Calculations on cubic TbZn(110) grown on cubic LuPd(110) with r²SCAN+rVV10 yield a work of separation of 2.75 J/m², a shortest distance across of 3.00 Å and a contact potential of 0.131 eV.
With r²SCAN+rVV10, we obtain for cubic KI(100) grown on monoclinic InTaO4(010) a work of separation of 0.754 J/m², a shortest distance across of 2.75 Å and an interface dipole of -1.24 eV.
With r²SCAN+rVV10, we obtain for hexagonal La(0001) grown on trigonal Hf2N2S(0001), coincidence cell 2 (remark: this method failed a lab check: work of separation) a work of separation of 2.79 J/m².
Calculations on Fm-3m Pt(111) on P-3m1 Ge2Sb2Te5(0001) with r²SCAN+rVV10 (remark: this method failed a lab check: work of separation) yield a work of separation of 1.62 J/m².
With r²SCAN+rVV10, we obtain for cubic La(111) grown on orthorhombic Ti3B4(001) a work of separation of 2.37 J/m², a shortest distance across of 2.96 Å and a contact potential of -0.433 eV.
With r²SCAN+rVV10, we obtain for tetragonal In(110) grown on cubic NdSb(100) a work of separation of 0.839 J/m², a shortest distance across of 3.02 Å and a contact potential of 0.0651 eV.
Calculations on monoclinic SrNb2O6(011) grown on orthorhombic Cu2CdSiS4(010) with r²SCAN+rVV10 yield a work of separation of 0.545 J/m², a shortest distance across of 1.99 Å and an interface dipole of -1.17 eV.
With r²SCAN+rVV10, we obtain for cubic LiCl(100) grown on tetragonal AgTaF6(001) a work of separation of 0.543 J/m², a shortest distance across of 2.01 Å and an interface dipole of 0.217 eV.
Calculations on P42/mnm TaO2(110) on Cmc21 Mg2PN3(100) with r²SCAN+rVV10 (remark: this method failed a lab check: work of separation) yield a work of separation of 1.10 J/m².
Calculations on monoclinic YTaO4(11-1) grown on tetragonal BaS3(001), coincidence cell 2 with r²SCAN+rVV10 yield a work of separation of 0.459 J/m², a shortest distance across of 2.54 Å and an interface dipole of -0.0949 eV.
Calculations on cubic TmMg(110) grown on orthorhombic ScSi(010) with r²SCAN+rVV10 yield a work of separation of 1.73 J/m², a shortest distance across of 2.93 Å and a contact potential of 1.21 eV.
Calculations on cubic Cu(111) grown on rhombohedral As(0001) with r²SCAN+rVV10 yield a work of separation of 1.38 J/m², a shortest distance across of 2.34 Å and a contact potential of 0.525 eV.